Calculated properties

In the lab, SiO2 (amorphous, fused silica) shows a mean surface energy of 0.3 J/m² (approximate, solid-vapour). When the (001) surface of alpha-cristobalite SiO2 [P41212] (7.1 Å film) is calculated with PBE, the E$_{surf}$ is 1.89 J m⁻².
When rhombohedral AgLi3PCl [R3m, no. 160] is calculated with HSE06@PBE, the theoretical band gap E$_g$ is 2.93 eV.
When L11 NiCu(11$\bar{2}$0) surface [R$\bar{3}$m, no. 166] (slab thickness = 8.8 Å) is calculated with PBE, the net magnetization is 0.16 μ_B/atom.
When IrPtGe$_2$(100) surface [Pmn2$_1$, no. 31] (slab thickness = 5.5 Å) is calculated with r2SCAN, the vacuum work function is 4.78 eV.